BaLaPd₈B₂ [P6/mmm] was studied in r²SCAN, where its plasma energy ħω_p equals 3.39 eV, its vF,rms equals 5.01 ×10⁵ m/s, its ρ·λ equals 23.6 ×10⁻¹⁶ Ω m², its ωp,min equals 2.59 eV, its ħω_p (max) equals 4.60 eV and its ρλ product along the best axis equals 13.8 ×10⁻¹⁶ Ω m².